DFT results

According to DFT (r2SCAN), LaBiAl₂O₆ in R3, #146 (remark: doubtful) has a mean electron effective mass of 0.42 m_e.
At the optB88-vdW level, BeCdZn2S4 in R3m shows a mean electron effective mass of 0.20 m_e.
At the DFT (LDA) level, HfV3S6 in R-3 shows a mean electron effective mass of 1.48 m_e.
At the DFT (r2SCAN) level, RbLiMgO₂ in C2/m, #12 shows a mean electron effective mass of 0.42 m_e.
According to PBEsol+D3(BJ), Li₅PTe in P4/mmm, #123 has a mean electron effective mass of 0.42 m_e.
At the r²SCAN+D3(BJ) level, ZnAsS₃ in C2/m, #12 shows a mean electron effective mass of 0.54 m_e.
At the DFT (LDA) level, LaRhTe in F4̄3m, #216 shows a mean electron effective mass of 0.33 m_e.
At the r²SCAN+D3(BJ) level, TiSn₂S₅Se in P3m1, #156 shows a mean electron effective mass of 0.86 m_e.